First-principles data

## manganese (Mn) in P4_132
DFT-r2SCAN results
√⟨u²⟩ per Cartesian component for Mn at 0 K: 0.043 angstrom

## La3FeO7 in Cmcm
r2SCAN+U results
√⟨u²⟩ per Cartesian component for La at 0 K: 0.036 angstrom
√⟨u²⟩ per Cartesian component for Fe at 0 K: 0.038 angstrom
√⟨u²⟩ per Cartesian component for O at 0 K: 0.061 angstrom

## wadsleyite (Mg2SiO4) in Imma
DFT-r2SCAN results
√⟨u²⟩ per Cartesian component for Mg at 0 K: 0.048 angstrom
√⟨u²⟩ per Cartesian component for Si at 0 K: 0.038 angstrom
√⟨u²⟩ per Cartesian component for O at 0 K: 0.050 angstrom

## Zn2InTaN4 in Pmn2_1
DFT-r2SCAN results
√⟨u²⟩ per Cartesian component for Zn at 0 K: 0.042 angstrom
√⟨u²⟩ per Cartesian component for In at 0 K: 0.035 angstrom
√⟨u²⟩ per Cartesian component for Ta at 0 K: 0.027 angstrom
√⟨u²⟩ per Cartesian component for N at 0 K: 0.052 angstrom

## Ba2YF7 in P21/c
DFT-r2SCAN results
√⟨u²⟩ per Cartesian component for Ba at 0 K: 0.037 angstrom
√⟨u²⟩ per Cartesian component for Y at 0 K: 0.037 angstrom
√⟨u²⟩ per Cartesian component for F at 0 K: 0.068 angstrom

## BiInGa2S6 in C2/c
DFT-r2SCAN results
√⟨u²⟩ per Cartesian component for Bi at 0 K: 0.038 angstrom
√⟨u²⟩ per Cartesian component for In at 0 K: 0.044 angstrom
√⟨u²⟩ per Cartesian component for Ga at 0 K: 0.044 angstrom
√⟨u²⟩ per Cartesian component for S at 0 K: 0.056 angstrom

## NbCoSn in F-43m
DFT-r2SCAN results
√⟨u²⟩ per Cartesian component for Nb at 0 K: 0.033 angstrom
√⟨u²⟩ per Cartesian component for Co at 0 K: 0.037 angstrom
√⟨u²⟩ per Cartesian component for Sn at 0 K: 0.032 angstrom

## monoclinic arsenic triselenide in P2_1/c
r2SCAN+rVV10 results
√⟨u²⟩ per Cartesian component for As at 0 K: 0.046 angstrom
√⟨u²⟩ per Cartesian component for Se at 0 K: 0.049 angstrom

## V8N in P4_2/mnm
DFT-r2SCAN results
√⟨u²⟩ per Cartesian component for V at 0 K: 0.040 angstrom
√⟨u²⟩ per Cartesian component for N at 0 K: 0.050 angstrom

## hexagonal antiperovskite Ba3SbN
r2SCAN+rVV10 results
√⟨u²⟩ per Cartesian component for Ba at 0 K: 0.044 angstrom
√⟨u²⟩ per Cartesian component for Sb at 0 K: 0.045 angstrom
√⟨u²⟩ per Cartesian component for N at 0 K: 0.067 angstrom

## B3 beryllium telluride
DFT-r2SCAN results
√⟨u²⟩ per Cartesian component for Be at 0 K: 0.069 angstrom
√⟨u²⟩ per Cartesian component for Te at 0 K: 0.036 angstrom

## calcium metatantalate (CaTa2O6) in P4_2/mnm
DFT-r2SCAN results
√⟨u²⟩ per Cartesian component for Ca at 0 K: 0.047 angstrom
√⟨u²⟩ per Cartesian component for Ta at 0 K: 0.029 angstrom
√⟨u²⟩ per Cartesian component for O at 0 K: 0.056 angstrom